First-principles data

## monoclinic ordered LiTa0.5Nb0.5O3 (space group C2)
PBE results
shortest distance from Nb to its first shell of neighbours: 1.958 Å
longest distance from Nb to its first shell of neighbours: 2.069 Å

## ordered Hf0.5Zr0.5SeTe, freestanding sheet
PBE results
mean distance to the nearest neighbour: 2.753 Å
height between the outermost atoms: 3.367 Å
lattice constant a: 3.871 Å
lattice constant b: 6.701 Å
mean distance from the Zr site to its 6 nearest neighbours: 2.808 Å

## monoclinic BaS2 (barium sulfide) (space group C2/c), (001) biaxial strain, ε = +2%
PBEsol results
lowest optical phonon at the zone centre (negative if imaginary): 68.80 cm⁻¹
mean electronic relative permittivity: 5.316
long-wavelength refractive index (mean over directions): 2.306

## CdCl2 (cadmium chloride), freestanding sheet, +3% in-plane uniaxial strain perpendicular to the shortest lattice vector, other dimensions fixed
PBEsol results
mean distance to the nearest neighbour: 2.622 Å
height between the outermost atoms: 2.807 Å
shortest distance from Cl to its first shell of neighbours: 2.622 Å
longest distance from Cl to its first shell of neighbours: 2.661 Å